Simulation summary

[harmonic transition-state theory on RPBE//rev-vdW-DF2] SiCl2I* → SiClI* + Cl* step on the Ni-terminated δ-Ni2Si(100) slab (axes b < a < c) (remark: an adsorbate has partly split): 300 °C reverse rate constant per site at unit coverages, log10(k/s⁻¹) = 7.9